[r2SCAN, of the electrons alone, at long wavelengths] NaBiTe2 in R-3m: birefringence = 1.038, refractive index = 3.458
[r2SCAN, of the electrons alone] orthorhombic barium bromide iodide (BaIBr) in Pnma: birefringence = 0.005, refractive index = 1.965
[HSE06, of the electrons alone, at long wavelengths] monoclinic BiHg₂BeF₇ in Pc: birefringence = 0.291, refractive index = 1.674
[r2SCAN, of the electrons alone, at long wavelengths] tetragonal Rb₂GeBr₂Cl₂ in I4/mmm: birefringence = 0.671, refractive index = 2.185
[r2SCAN, of the electrons alone, at long wavelengths] cubic ordered In₀.₂₅Al₀.₇₅As in P-43m: birefringence = 0.000, refractive index = 2.991
[HSE06+D3, of the electrons alone, at long wavelengths] hexagonal germanium(II) telluride (GeTe) in P6₃mc: birefringence = 0.822, refractive index = 2.887; vs lab value: GeTe (distorted rock-salt, R3m): refractive index 6 (electronic part, low-frequency (long-wavelength) limit)
[r2SCAN, of the electrons alone, at long wavelengths] orthorhombic BaNiO₂ in Cmcm: birefringence = 0.538, refractive index = 2.294
[r2SCAN, of the electrons alone, at long wavelengths] orthorhombic NiSiSe in Pca2₁: birefringence = 0.021, refractive index = 4.884